Computed values

formula & symmetry & system & method & remark & result & experiment \\
\hline
Cd$_{3}$SiO$_{5}$(100) & P4/nmm & terminated by half a plane of Cd over O, from the bulk band edges & DFT (r2SCAN) & - & ionisation energy 5.91 eV & - \\
NbN & Fm-3m & dilute Se solute & DFT (r2SCAN) & it replaces N; with a chemical potential of -1.78 eV for the replaced atom & impurity solution energy relative to its pure element 1.92 eV & - \\
CuCd$_{2}$GaSe$_{4}$(001) & I$\bar{4}$2m & terminated by half a plane of Cd over 2 Se & r²SCAN+rVV10 & - & change in distance of the outermost Cd atoms from the slab midplane on relaxation -1.32 Å & - \\
Zn5SeS4 & I-4m2 & (1110) surface, ending in Zn5SeS4 over Zn5SeS4, from the bulk band edges & hybrid DFT (HSE06) & - & conduction band minimum below the vacuum level 3.53 eV & - \\
Ba(NO$_{3}$)Cl & Pnma & Y substitutional on Ba (YBa) & hybrid DFT (HSE06) & further charges may be stable & (+/-) thermodynamic transition level above the valence band edge 3.67 eV; (+/-) thermodynamic transition level below the conduction band edge 1.23 eV & - \\
B2 Fe3 U1 & #191 & (0001) surface, top layer 3 Fe, then UB$_2$ & DFT (r2SCAN) & - & workfunction 4.58 eV & - \\
ordered Hf$_{0.5}$Zr$_{0.5}$O$_{2}$ & Pc & Sr-H pair (Sr$_\text{Hf}$–H$_\text{i}$), an ordered alloy & hybrid DFT (HSE06) & - & net magnetic moment of the defect with charge -1 0 μB; net magnetic moment of the defect with charge -3 0 μB & - \\
Ag$_{5}$SbS$_{4}$ & Cmc2$_{1}$ & Sn substitutional on Sb (SnSb), in the growth that favours it most & r²SCAN with HSE06 band edges & further charges may be stable & ΔE$_{f}$(q = +1) with the Fermi energy at the VBM 1.09 eV; ΔE$_{f}$(q = -1) with the Fermi energy at the VBM 1.29 eV & - \\
SrBe$_{2}$N$_{2}$ & I4/mcm & Si substitutional on N (SiN), in the growth that favours it most & r²SCAN with HSE06 band edges & - & ΔE$_{f}$(q = +3) with the Fermi energy at the VBM -0.55 eV; ΔE$_{f}$(q = +2) with the Fermi energy at the VBM 1.58 eV; ΔE$_{f}$(q = 0) with the Fermi energy at the VBM 5.11 eV; ΔE$_{f}$(q = -1) with the Fermi energy at the VBM 7.53 eV & - \\
Zr5Al3 & P63/mcm & (10-10) surface, ending in ZrAl over Zr & DFT (r2SCAN) & - & workfunction 3.87 eV & Zr5Al3 (phase not stated): work function 3 eV (1550 K, approximate) \\
La$_{2}$O$_{3}$ & - & neutral vacant O site (VO) (on the site with bonds of La 2.37, La 2.37, La 2.37, La 2.45 Å), hexagonal, charge state 0 & RPA+ on HSE06's orbitals & this method missed its lab check & formation energy referenced to half an isolated O$_{2}$ molecule 6.90 eV & - \\
Ca3SiO & Pnma & (001) surface, ending in 2 Ca over Ca, from the bulk band edges & hybrid DFT (HSE06) & The ionisation energy lies outside the usual range, so it may be wrong & ionisation energy 1.80 eV & - \\